Simulation summary

compound  system  theory  remark  result
thermal ALD of CoSi on Co/Si-terminated CoSi(100) from Co(iPr-amd)2, then SiH3N(CH3)2  doses: 10 Pa for 2 s then 100 Pa for 10 s, with 5 s purges, iPr-amd: N,N'-diisopropylacetamidinate  a mean-field microkinetic model on r2SCAN+rVV10//rev-vdW-DF2 (worse than guessing on published processes)  this model missed its lab check; growth from the precursor alone may be false; the precursor already loosens a ligand as it lands; the model has no sink for the precursor's carbon, so any that stays limits growth; the precursor may be bound too weakly, as this method favours another spin; the slab's lower magnetic state isn't used; no growth of CoSi, with solid SiC favoured; that may be false, as this functional puts deposition too far uphill  net per-cycle Co growth at 300 °C 0.00 atoms/nm²; net per-cycle Si growth at 300 °C 0.00 atoms/nm²; net per-cycle Co growth at 400 °C 0.00 atoms/nm²; net per-cycle Si growth at 400 °C 0.00 atoms/nm²
thermal ALD of Co on Co(0001) from Co(acac)2, then O3  doses: 10 Pa for 2 s then 100 Pa for 10 s, with 5 s purges, acac: acetylacetonate  a mean-field microkinetic model on optB88-vdW//rev-vdW-DF2 (worse than guessing on published processes)  this model missed its lab check; the growth of metal is probably false, as such processes give oxides; the model has no sink for the precursor's carbon, so any that stays limits growth; saturation is unsure, as dense layers rebuild the surface; self-limited growth  net per-cycle Co growth at 300 °C 2.5 atoms/nm²; net per-cycle Co growth at 400 °C 2.8 atoms/nm²